[PBEsol+DMFT] NiS2O7 (space group P-1, triclinic): largest paramagnetic-state d-shell local moment at long times = 1.872 Bohr magnetons, largest unscreened (instantaneous) d-shell local moment = 1.907 Bohr magnetons
[GGA-PBEsol] CrRu3 (space group Pm-3m), on the lattice of CrCo3: bulk modulus B0 = 887 GPa